Calculated properties

formula & symmetry & theory & result \\
\hline
SmCuSi & P63/mmc & DFT (PBEsol) & density of states within about 0.4 eV of the Fermi energy 2.788 states/eV per atom; spin polarisation in the vicinity of the Fermi level 80.68 %; largest atomic spin magnetic moment 5.456 μB \\
BaPb2SrO4 & Cmmm & HSE06 hybrid DFT & crystallographic density Dx 7.976 g/cm³; mean NN distance 2.598 Å; unit-cell parameter a 7.486 Å; unit cell dimension b 10.49 Å; cell parameter along the c axis 3.731 Å; mean interatomic distance between barium and its 6 nearest neighbouring atoms 2.694 Å \\